First-principles data

cubic HfRuIrGa (space group F-43m, cubic), lattice fixed to that of TiRuIrGa by TM -> density of states within about 0.2 eV of the Fermi level 0.062 states/eV per atom
tetragonal Cr3MnAl2 (space group P4mm, tetragonal), lattice fixed to that of Cr3MnGa2 by DFT (PBEsol) -> density of states within about 0.2 eV of the Fermi level 0.712 states/eV per atom
rhombohedral HfNbBN (space group R3m, rhombohedral), lattice fixed to that of HfNbCN by DFT-LDA -> density of states within about 0.2 eV of the Fermi level 0.349 states/eV per atom, mean Fermi velocity 5.656 10⁵ m/s
tetragonal LaPdPb2Si (space group I4mm, tetragonal), lattice fixed to that of LaPdGe2Si by TM -> density of states within about 0.2 eV of the Fermi level 0.248 states/eV per atom